First-principles data

amorphous HfO2 with 6.7 OH per nm², reaction O-H* + HfCl4 → O-HfCl3* + HCl at a full inhibitor layer of p-toluidine (bound by toluidine + OH* → C7H8N* + H2O; 4.2 per nm²), 1.19 nm² cell / ωB97M-V//r²SCAN+rVV10 (remark: not checked against measurements; one patch of a glass that a learned potential made; other bonds change too) / reaction energy to the adsorbed products, relative to the separated reactants 0.03 eV / overall reaction energy, separated reactants to separated products 0.42 eV